Task: estimate the ωB97M-V//r2SCAN+rVV10 result for the reaction O-H* + AsH3 → O-AsH2* + H2 on methyl-functionalized amorphous SiO2 (model of SiOCH) with 2.8 Si-CH3/nm² and 1.4 OH/nm² (in-plane cell area 1.45 nm²) (remark: r2SCAN+rVV10 missed its lab check on barriers; one patch of a glass that a learned potential made; the slab may have a lower form).
Answer: surface reaction barrier starting from the adsorbed state 2.87 eV and transition-state energy relative to the separated reactants 2.48 eV

Task: estimate the r2SCAN+rVV10//rev-vdW-DF2 result for the reaction AlH3(N(CH3)3)* → AlH3* + N(CH3)3* on Al-terminated θ-CuAl2(001) (remark: this method puts whole depositions too far uphill).
Answer: reaction energy with each species adsorbed separately 0.29 eV

Task: estimate the RPBE//r2SCAN+rVV10 result for the etch reaction 1/2 In2O3(s) + 3 HCl(g) + 2 N2H4(g) → InCl3(N2H4)2(g) + 1.5 H2O(g) of In2O3 (bulk) (space group Ia-3) (remark: only r2SCAN+rVV10 has a lab check's verdict).
Answer: overall reaction energy per removed atom -2.78 eV

Task: estimate the transition-state theory on r2SCAN+rVV10 result for MoO2Cl2 adsorbed on a full inhibitor layer of trimethylamine (bound by NMe3 → C3H8N* + ½ H2; 3.3 per nm²) on bare Mo(110) (1.54 nm² cell, gas at 10 Pa) (remark: not checked against measurements; with estimated vibrations).
Answer: log10 of the equilibrium fractional coverage by the intact molecule at 400 °C, ignoring reactions 0.0